Simulation summary

Rh<sub>8</sub>CoNi [P2/m] was studied in LDA (remark: doubtful: it includes the strain energy of another functional's geometry), where its mixing enthalpy with respect to R-3m Rh<sub>4</sub>Co and R-3m Rh<sub>4</sub>Ni equals 0.760 meV per atom.